crystal; space group; theory; result
trigonal ScZr4B4C3; No. 156; r²SCAN; formation energy -0.94 eV per atom
tetragonal HgAsP(112); No. 92; r²SCAN; specific surface energy 0.43 J m-2
β-MoGe2; I4/mmm; Boltzmann transport with scattering in proportion to the density of states (r2SCAN's bands fitted to HSE06's, with spin-orbit coupling); "thermopower of the undoped material at 600 K with DOS-proportional scattering 20 μV K⁻¹; Seebeck coefficient at 600 K and an electron concentration of 10²⁰ cm⁻³ with a scattering rate proportional to the density of states 23 μV K⁻¹; S (p = 10²⁰ cm⁻³, T = 600 K, τ⁻¹ ∝ DOS) 17 μV K⁻¹"
monoclinic ordered W0.5Mo0.5O2; No. 4; HSE; formation energy -1.91 eV per atom